compound	symmetry	functional	result
scandium platinum copper germanide Sc3Pt3CuGe2	#189	DFT-r2SCAN	Im ε_inter at ħω = 0.5 eV 30; Im ε_inter at ħω = 0.75 eV 34; Im ε_inter at ħω = 1 eV 37; Im ε_inter at ħω = 1.25 eV 22; Im ε_inter at ħω = 1.5 eV 18; Im ε_inter at ħω = 2 eV 13
Pd-In-Ga compound PdIn2Ga3	#194	DFT-r2SCAN	Im ε_inter at ħω = 3 eV 9.5; Im ε_inter at ħω = 5 eV 4.1